- SnHfO4 (I4_1/a): r²SCAN highest zone-centre vibration of the computed cell 737.3 cm⁻¹
- ordered LaAl0.5In0.5O3 (R-3): r2SCAN+D4 highest zone-centre vibration of the computed cell 712.5 cm⁻¹
- ordered Cs0.5Rb0.5TlHgS2 (P2): N12 highest zone-centre vibration of the computed cell 363.0 cm⁻¹
- Sc4Se3SCl4 (Fmm2): HSE06+D3 highest zone-centre vibration of the computed cell 334.0 cm⁻¹, energy of mixing from ScSCl and ScSeCl in the Pmmn structure 3.823 meV/atom